DFT results

formula  symmetry  method  remark  m_e* [m_e]
ordered Ba0.25Ca0.75S  P4/mmm  PBEsol  -  0.42
KHgBiBr3Cl3  P1  SOGGA  -  0.79
Sc3In3BN7  R3m  MGGAC  -  0.41
cadmium pyroantimonate (Cd2Sb2O7)  C2/m  HSE06  -  0.29
CsZn2GaSe4  I222  TM  -  0.26
Ca2MgS3  P-3m1  r²SCAN  -  0.45
BaAgBiSe3  P21/m  mTASK  -  0.36
KYIn2I3Cl3  P1  r2SCAN+rVV10  doubtful  0.67
KAgSiF6  P312  MVS  -  0.71
In4AlGaP4Sb2  P1  r2SCAN+SOC  -  0.07
La3YO8  Cm  r2SCAN+D3(BJ)  -  1.40
ordered MgS0.25Te0.75  P3m1  PBEsol  -  0.22